r²SCAN+rVV10 predicts that ZnO (wurtzite), Na content 4.17% and Ga content 4.17% of cation sites (zero external stress, single Zn$_{44}$Na$_2$Ga$_2$O$_{48}$ SQS cell, concerted ferroelectric switching via layered hexagonal geometry) has a volume per cation site (at the transition state) of 22.49 Å³, a c/a ratio (at the transition state) of 1.294 and a computed band gap (at the transition state) of 1.3 eV.

RPBE on rescaled r²SCAN geometries gives S trapped at a vacancy in Al (space group Fm-3m) (vacancies in equilibrium, under 1 bar each of H2S and H2, if no compound forms) (remark: not checked against measurements) a log10 of the solubility in S atoms per host atom (100 °C) of -14.3, a log10 of the solubility in S atoms per host atom (400 °C) of -8.3 and a log10 of the solubility in S atoms per host atom (800 °C) of -5.3.

r²SCAN gives a Ga atom (bonded to 5 O; 3.51 Å from the defect) at an O vacancy (charge +2; the missing O was bonded to 1 In, 1 Ga and 1 Zn; nearest metals Zn at 1.7 Å, Ga at 1.9 Å, In at 2.3 Å, Ga at 3.5 Å and Ga at 3.8 Å) in a-InGaZnO (In:Ga:Zn = 2:3:1) (remark: not checked against measurements; a learned potential made the glass; without the cell's charged background, about 0.2 eV higher per unit of positive charge; with the core hole its sign may differ) an initial-state Ga 1s binding-energy shift (relative to its element's mean in the defect-free film) of 0.22 eV and an initial-state Ga 1s binding-energy shift (relative to the same atom without the defect) of 0.36 eV.

HSE06 on r²SCAN geometries gives a Zn atom (bonded to 4 O; 3.20 Å from the defect) at an O vacancy holding two H (charge +2; as one H on metal and a hydroxyl; the missing O was bonded to 4 Zn; nearest metals Zn at 1.9 Å, Zn at 1.9 Å, Zn at 2.0 Å, Zn at 2.0 Å and Ga at 3.6 Å) in a-InGaZnO (In:Ga:Zn = 5:1:6) (remark: such values missed their lab check; a learned potential made the glass; the sign means little, as η is near 1) a quadrupole coupling C_Q of ⁶⁷Zn of 11.6 MHz.

r²SCAN gives carbon interstitial close to the amorphous Al$_2$O$_3$/amorphous InGaZn$_4$O$_7$ interface (5.7 Å into the amorphous InGaZn4O7 from interface 2, bonded to 3 O at charge +4, bonded to 1 In + 2 O at charge +2, Fermi level at the VBM of amorphous InGaZn4O7, against graphite) (remark: one site in one model; includes a wider rearrangement of the stack; not converged with the cell's size; its depth differs with its charge; not checked against measurements) a formation energy (charge +3) of -0.44 eV.

r²SCAN gives a Zn atom (bonded to 4 O; 3.07 Å from the defect) at interstitial H (charge -1; as a hydroxyl; nearest metals Ga at 2.4 Å, Zn at 2.5 Å, Zn at 3.1 Å, Ga at 3.1 Å and Zn at 3.2 Å) in Ga-Zn-O in the amorphous phase (Ga:Zn at. ratio 2:1) (remark: not checked against measurements; a learned potential made the glass; it may ionize in a larger cell; metals trap two of the electrons; without the cell's charged background, about 0.2 eV higher per unit of positive charge; with the core hole its sign may differ) an initial-state Zn 1s binding-energy shift (relative to its element's mean in the defect-free film) of 0.07 eV and an initial-state Zn 1s binding-energy shift (relative to the same atom without the defect) of -0.39 eV.

r²SCAN+rVV10 gives Pt$_{\mathrm{i}}$ in Bi$_3$SbTe$_6$ (space group R$\bar{3}$m, No. 166) (ordered alloy) a Bader charge of the Pt atom (defect charge 0) of -0.67 e.

HSE06 gives the Cl$_{\mathrm{C}}$-P$_{\mathrm{C}}$ associate in 4H-silicon carbide (4H polytype, charge -1, spin 1/2, on the hexagonal site of C and the quasi-cubic site of C, about C1 symmetry, nucleus: Si with 4 C at 1.88 to 1.89 Å, 2.68 Å from the atom with the most spin) (remark: probably depends on the cell's size) a net spin on the atom (in its Voronoi cell) of 0.060 electrons, a net s spin on the atom (in its PAW sphere) of 0.004 electrons, a net p spin on the atom (in its PAW sphere) of 0.004 electrons and a net d spin on the atom (in its PAW sphere) of 0.013 electrons.

DD-RSH-CAM predicts that Y$_{\mathrm{In}}$ in Al$_3$InAs$_4$ (space group P$\bar{4}$3m, No. 215) (ordered alloy) has an only stable charge of 0.00 e.

r²SCAN+rVV10//rev-vdW-DF2 predicts that the reaction Ru(acac)2(CO)2* → Ru(acac)2(CO)* + CO* on Ru(10-15) precovered with 4.1 CH3 per nm² (1.69 nm² cell, acac: acetylacetonate) (remark: the same calculation in rev-vdW-DF2 missed its lab check on clean surfaces' barriers) has an activation barrier from the adsorbed reactant of 0.24 eV.

RPBE//rev-vdW-DF2 predicts that TaCl5 adsorbed on Al-terminated Al3Ta(110) precovered with 7.2 CH3 per nm² (1.4 nm² cell) (remark: the same calculation in rev-vdW-DF2 missed its lab check on clean surfaces; an adsorbed state may be short-lived; the layer has a lower arrangement that the search missed) has an adsorption energy (negative if bound) of 0.51 eV.

HSE06 gives Ti$_{\mathrm{Ga}}$ in beta-gallium oxide (space group C2/m, No. 12) (charge 0, spin 1/2, on the Ga site with 6 O at a mean 2.00 Å, about Cs symmetry, nucleus: O with 2 Ga at 1.84 Å and 1 Ti at 1.96 Å, 1.96 Å from the atom with the most spin) a principal ¹⁷O hyperfine value (smallest in size) of 2.79 MHz, a principal ¹⁷O hyperfine value (middle in size) of 3.89 MHz, a principal ¹⁷O hyperfine value (largest in size) of 5.16 MHz and a core-polarization part of the isotropic ¹⁷O hyperfine coupling of -1.49 MHz.

r²SCAN+rVV10 gives an unsupported 6-cation-layer ZrO$_2$ ($\bar{1}$11) slab cleaved from the monoclinic P21/c phase (adsorbate 2 H$_2$O on each face, 2 La on Zr site(s) and 1 O vacancy per 44 Å² surface cell, dopants in the outermost cation layer) (remark: not checked against measurements; includes a lasting rearrangement of the host) a mean effective coordination number of La of 5.9, a mean bond length of La of 2.400 Å, a mean Bader charge of La of 2.16 e, a shortest distance from La to La of 3.65 Å, a shortest distance from La to O vacancy of 3.54 Å and a mean change in the bond vectors far from the dopants of 0.01 Å.

r²SCAN predicts that the Au$_{\mathrm{Si}}$-H$_{\mathrm{i}}$ associate in silicon-I (lowest-energy structure taken separately for each charge) (remark: the spin is unsure) has a lowest principal value of the elastic dipole (positive if it expands the crystal) (charge 0) of 0.5 eV, a middle principal value of the elastic dipole (positive if it expands the crystal) (charge 0) of 1.7 eV and a highest principal value of the elastic dipole (positive if it expands the crystal) (charge 0) of 9.2 eV.

rev-vdW-DF2 gives the reaction Sc(Me-amd)3(g) + SiH3Cl(g) → ScSi(s) + 3 C2H4(g) + 6 HCN(g) + 11/2 H2(g) + HCl(g) (Me-amd: N,N'-dimethylacetamidinate) (remark: this method missed its lab check, putting depositions too far uphill) an electronic reaction energy of 15.20 eV, a reaction free energy with each gas at 1 bar (200 °C) of 4.39 eV, a reaction free energy with each gas at 1 bar (300 °C) of 2.50 eV and a reaction free energy with each gas at 1 bar (400 °C) of 0.60 eV.

HSE06 on r²SCAN geometries predicts that an O atom (bonded to 3 Ga; 3.97 Å from the defect) at interstitial H (charge -1; as H on metal; nearest metals Ga at 1.6 Å, Ga at 1.8 Å, Zn at 2.8 Å, Ga at 3.1 Å and In at 3.2 Å) in a-InGaZnO (In:Ga:Zn = 1:4:1) (remark: such values missed their lab check; a learned potential made the glass; usually not the lowest form at this charge) has a quadrupole coupling C_Q of ¹⁷O of 6.58 MHz.